First-principles data

Crystal & Space group & System & Method & Remark & Result \\
\hline
baddeleyite (ZrO2) & - & C–Ge complex (C_{O}–Ge_{Zr}), in its lowest form at each charge & r2SCAN meta-GGA & not checked against measurements & transition level above valence band (+4/+2) 1.78 eV; pressure coefficient of the transition level's height above the valence band (+4/+2) 7 meV/GPa; pressure coefficient of the transition level's depth below the conduction band (+4/+2) -6 meV/GPa \\
wurtzite ZnO & P63mc & Na–vacancy complex (Na_{Zn}–Vac_{O}), net spin 1 μB at charge 0 and 0 μB at charge -1 & r2SCAN meta-GGA & one charge is never the lowest (negative U); this method missed its lab check & transition level above valence band (0/-1) 1.00 eV; transition level below conduction band (0/-1) 0.26 eV \\
wurtzite AlN & P63mc & Sb dopant on a N site (Sb_{N}), net spin 3 μB at charge +3 and 2 μB at charge +2 & HSE06 hybrid DFT & the spin is unsure & transition level above valence band (+3/+2) 0.87 eV; transition level below conduction band (+3/+2) 4.73 eV \\
alpha-aluminum fluoride & R$\bar{3}$c, No. 167 & Bi-on-Al substitution & G0W0 from r2SCAN + r2SCAN relaxation energies & spin-orbit coupling matters here, and is left out; the host's gap may be too narrow; not converged with the cell's size; not checked against measurements & transition level above valence band (+1/0) 3.78 eV \\
2H-MoTe2 & - & Ti interstitial (Ti_{i}) & HSE06 hybrid DFT & a lower state may be missing; less sure for a partly filled d or f shell; a charge may not be stable; this method missed its lab check & transition level above valence band (+2/0) 0.19 eV; transition level below conduction band (+2/0) 1.02 eV; transition level above valence band (-1/-2) 1.13 eV; transition level below conduction band (-1/-2) 0.08 eV \\
Al2SbAs & P-4m2 & Rh on Al's site, an ordered alloy & G0W0 from r2SCAN + r2SCAN+rVV10 relaxation energies & spin-orbit coupling matters here, and is left out; less sure for a partly filled d or f shell; not converged with the cell's size; not checked against measurements & transition level above valence band (+1/0) 0.37 eV; transition level above valence band (0/-1) 1.26 eV \\
interstitial Ag in amorphous TiO2 & - & mean over cells' lowest sites & r2SCAN+rVV10 on r2SCAN geometries & not checked against measurements; a learned potential made the glass; charge or spin leaves the guest in some cells & transition level above valence band (+2/+1) 0.76 eV \\
an extra Zr atom in amorphous Si3N4 & - & mean over cells' lowest sites & DD-PBE0 on r2SCAN geometries & not checked against measurements; a learned potential made the glass; the guest binds to a flaw of the glass in some cells & transition level above valence band (+4/+2) 1.45 eV; transition level above valence band (+2/0) 2.23 eV \\
one Be interstitial in FSG (SiOF) with 7% F & - & mean over cells' lowest sites & PBEsol on r2SCAN geometries & not checked against measurements; the glass is a bond-switching model & transition level above valence band (+2/0) 2.59 eV \\
α-quartz SiO2 & P3221 & F–H complex (F_{O}–H_{i}), net spin 1 μB at charge +1 and 0 μB at charge 0 & r2SCAN meta-GGA & one charge is never the lowest (negative U); this method missed its lab check & transition level above valence band (+1/0) 0.43 eV; transition level below conduction band (+1/0) 6.17 eV \\
CuAu-I Ga0.5Al0.5As & - & Se dopant on an As site (Se_{As}), an ordered alloy & DD-RSH-CAM + a hydrogenic model with r2SCAN's band mass & this method missed its lab check & transition level above valence band (+1/0) 2.00 eV; transition level below conduction band (+1/0) 0.02 eV \\
Ni substitution at Mo paired with a neighbouring H adatom, free-standing 2D 2H-MoS2 & - & - & r2SCAN+rVV10 & such values missed their lab check & transition level above valence band (-1/-2) 2.38 eV; transition level below conduction band (-1/-2) -0.61 eV; transition level relative to the vacuum level (-1/-2) -3.78 eV \\
ordered Hf0.5Zr0.5O2 & Pc & Sr–W complex (Sr_{Hf}–W_{Hf}), an ordered alloy, in its lowest form at each charge & r2SCAN meta-GGA & its two charges lie on unlike sites or axes; not checked against measurements & transition level above valence band (-1/-2) 3.22 eV; pressure coefficient of the transition level's height above the valence band (-1/-2) 15 meV/GPa; pressure coefficient of the transition level's depth below the conduction band (-1/-2) -1 meV/GPa \\
interstitial Rh in amorphous Si4O5N2 & - & mean over cells' lowest sites & DD-PBE0 on r2SCAN geometries & not checked against measurements; a learned potential made the glass & transition level above valence band (+1/0) 3.13 eV; transition level above valence band (0/-1) 4.82 eV \\
diamond cubic Si & - & Au–In complex (Au_{Si}–In_{Si}), in its lowest form at each charge & DD-r2SCAN & the spin is unsure & transition level above valence band (0/-1) 0.66 eV; pressure coefficient of the transition level's height above the valence band (0/-1) -3 meV/GPa; pressure coefficient of the transition level's depth below the conduction band (0/-1) -14 meV/GPa \\
Ti_W in free-standing monolayer 2H-WSe2 under 2% biaxial tensile strain & - & - & r2SCAN+rVV10 & such values missed their lab check & transition level above valence band (+1/0) -0.15 eV; transition level below conduction band (+1/0) 1.61 eV; transition level relative to the vacuum level (+1/0) -5.59 eV; transition level above valence band (0/-1) 0.63 eV; transition level below conduction band (0/-1) 0.82 eV; transition level relative to the vacuum level (0/-1) -4.80 eV \\